Calculated properties

At the DFT (PBE) level, ordered WGe0.6Si1.4 (Fmm2) (-2% strain applied along the [100] axis) shows a mean atomic volume of 14.0 A^3/atom.

At the DFT (PBEsol) level, SnHgAl2 (Cm) shows a mean atomic volume of 20.9 A^3/atom.

According to RPBE, Co2PdRuGe4 (Pm) has a density of electronic states g(E) within roughly 0.2 eV on either side of the Fermi level of 0.387 states/eV per atom, a spin polarization near the Fermi level of -13.19 % and a maximum spin magnetic moment on a single atom of 0.663 μ_B.

At the MACE-MPA-0 (machine-learned potential) level, NbTaY2O8 (C2) (-3% strain applied along the [010] axis) shows an energy relative to the unstrained structure of 6.534 meV/atom and a σ_uniaxial (tensile > 0) of -5.654 GPa.

According to r²SCAN+rVV10, Sn2SSe (Pmn21) (at 2 GPa) has a lowest zone-centre optic mode frequency (negative when imaginary) of 39.67 1/cm.

At the hybrid DFT (HSE06) level, a sheet of Sc2SSeTe (remark: doubtful) shows an E_vac − E_VBM of 6.00 eV.

According to DFT (PBE), Fe9PrAs4 (I4/mcm) has a ΔEf of -0.19 eV atom⁻¹.

At the PET-OMat-S (machine-learned potential) level, ordered Hg0.5Cd0.5Se (P3m1) (lattice fixed to that of HgZnSe2) shows a C44 of 8.98 GPa, a Poisson's ratio (Voigt–Reuss–Hill average) of 0.440, a longitudinal sound speed in the polycrystalline material of 3.421 km/s, a speed of sound (shear waves, polycrystal) of 1.119 km/s and a Debye temperature from elastic constants of 126.3 K.